DFT results

r2SCAN ΔSCF on r2SCAN+rVV10 geometries predicts that an O atom (in HO2; bonded to H and O) of the adsorbed product of the step OH* + H2O2 → OOH* + H2O on hydroxyl-covered β-Ga2O3(010) slab with 5.8 terminal and 5.8 bridging OH per nm² of surface (surface coverage 0.73 nm⁻²) (remark: not checked against measurements; the product may have lower forms) has an initial-state part of the O 1s shift (relative to O bonded to H and O in gaseous H2O2) of 0.06 eV.
DD-PBE0 on HSE06 geometries predicts that a defect pair of a Ga monovacancy and a Te-on-As substitution in gallium arsenide (GaAs) (charge 0, spin 1, about C3v symmetry, nucleus: Ga with 4 As at 2.45 to 2.48 Å, 2.46 Å from the atom with the most spin, mean of 6 alike) (remark: the ground state is unsure; probably depends on the cell's size) has a net spin on the atom (in its Voronoi cell) of 0.023 electrons.